Computed values

compound & space group & case & method & remark & result \\
\hline
Sr2PbO4-type cadmium stannate & - & - & hybrid DFT (HSE06) & - & calculated widest gap near the Fermi level 2.085 eV; calculated gap between filled and empty levels 2.085 eV \\
RhNiCuGa (110) surface & F$\bar{4}$3m, no. 216 & 4.1 Å film & hybrid DFT (HSE06) & doubtful: it includes the strain energy of another functional's geometry & surface energy 1.78 J/m2 \\